Simulation summary

Bis(ethylcyclopentadienyl)ruthenium adsorbed on W(110), with half a layer of O in threefold hollows (2×1) (1.13 nm² cell) was studied in rev-vdW-DF2//r2SCAN+rVV10 (remark: not checked against measurements), where its energy of molecular adsorption, with negative values meaning bound equals -0.85 eV.